Calculated properties

When Cr2TeSe (P4/mmm) is calculated with DFT (r2SCAN), the energy of formation is -0.47 eV/atom. When YGeCl5 (P21/m) is calculated with r²SCAN+D4, the energy of formation is -1.91 eV/atom. We ran r²SCAN+rVV10 on RbPb2F5 (I4/mcm) and found that its energy of formation is -2.62 eV/atom. We ran rev-vdW-DF2 on monoclinic Pb7BeI16 (Cm, no. 8) and found that its energy of formation is -0.59 eV/atom.